First-principles data

Formula  Case  Theory  Calculated largest energy gap near the Fermi level [eV]  Calculated HOMO-LUMO gap [eV]
ordered Hf$_{0.25}$Zr$_{0.25}$Ti$_{0.5}$Se$_{2}$  $\mathrm{S_{Se}}$ center (next to 2 Ti and 1 Zr) in a sheet, sublattice concentration 1/32  HSE  0.663  0.663